[r²SCAN ΔSCF] low-density a-InGaZnO4 (ρ = 4.75 g/cm³), In atom (with a share of the trapped electrons; neighbours O at 2.20 and 2.35 Å; nearest metal Zn at 3.32 Å; 3.19 Å from the defect) at interstitial H (charge -1; as a hydroxyl; nearest metals Ga at 2.5 Å, Zn at 2.5 Å, Ga at 2.9 Å, Zn at 2.9 Å and Zn at 3.2 Å) (remark: not checked against measurements; a learned potential made the glass; metals trap two of the electrons, and in HSE06 such forms are almost never as stable as charge +1; includes a lasting rearrangement of the glass; without the cell's charged background, about 0.2 eV higher per unit of positive charge): XPS chemical shift ΔEb of the In 3d level relative to its mean in the defect-free film = -0.31 eV